DFT results

- C4 V3 W1 (Pm-3m, cubic), interstitial hydrogen atom: r2SCAN meta-GGA (remark: in a cell of 16 atoms) binding energy of one added H atom -1.35 eV, volume that one added H atom takes up 3.0 Å³
- ZrAsP (Pnma), interstitial H: r2SCAN meta-GGA binding energy of one added H atom -1.32 eV, volume that one added H atom takes up 4.5 Å³, change of the cell's net moment with one H atom added 0.00 μB